Calculated properties

According to PBE+D3(BJ), a free-standing 2D crystal of MoS2 (two layers, parallel, S over a hollow) (remark: doubtful) has an electron affinity of 4.16 eV.